Simulation summary

[DFT-r2SCAN] ZrPd3 in I4/mmm, (100) facet, d_slab = 4.0 Å: surface formation energy = 2.0 J/m^2
[r2SCAN+rVV10] FeCo4 in I4/m, (101) facet, d_slab = 7.6 Å (remark: doubtful: it includes the strain energy of another functional's geometry): surface formation energy = 3.2 J/m^2
[r2SCAN+SOC] Heusler MgPd2Sb, (110) facet, d_slab = 4.6 Å: surface formation energy = 0.8 J/m^2
[OFR2] IrCoGe4 in P4/mmm, (101) facet, d_slab = 13.3 Å (remark: doubtful: it includes the strain energy of another functional's geometry): surface formation energy = 0.9 J/m^2
[DFT-r2SCAN] PtPdSi2 in P2_1/m, (010) facet, d_slab = 3.6 Å: surface formation energy = 1.3 J/m^2
[non-SCC DFTB (tight binding)] SiN2 in Pa-3, (110) surface, 9.4 Å film: surface formation energy = -1.3 J/m^2
[vdW-DF2] ZrNiGa in P-62m, (10-10) surface, 17.7 Å film (remark: doubtful: it includes the strain energy of another functional's geometry): surface formation energy = 1.6 J/m^2
[DFT (LDA)] MgZnIn in P-6m2, (11-20) surface, 6.9 Å film (remark: doubtful: it includes the strain energy of another functional's geometry): surface formation energy = 0.8 J/m^2
[Stillinger-Weber (force field)] HgZnTe2 in I-42d, (110) surface, 6.7 Å film: surface formation energy = 0.6 J/m^2
[DFT-r2SCAN] V5Ge in Cmmm, (100) facet, d_slab = 8.2 Å: surface formation energy = 2.5 J/m^2
[DFT-r2SCAN] Rh2Pt3 in I4/mmm, (110) facet, d_slab = 5.8 Å: surface formation energy = 2.3 J/m^2
[DFT-HSE06] Np2Ni2In in P4/mbm, (100) facet, d_slab = 10.5 Å (remark: not the ground state; doubtful: it includes the strain energy of another functional's geometry): surface formation energy = 1.1 J/m^2
[DFT-r2SCAN] RbBS2 in R-3c, (11-20) facet, d_slab = 7.9 Å: surface formation energy = 0.2 J/m^2
[DFT-PBEsol] ordered Cd0.4Zn0.6S0.4Te0.6 in R3m, (11-20) facet, d_slab = 6.3 Å: surface formation energy = 0.3 J/m^2
[r2SCAN+rVV10] ordered In0.5Al0.5P0.5Sb0.5 in R3m, (11-20) facet, d_slab = 6.3 Å: surface formation energy = 0.6 J/m^2
[DFT-r2SCAN] BeCdZnTe3 in P3m1, (11-20) facet, d_slab = 8.5 Å: surface formation energy = 0.2 J/m^2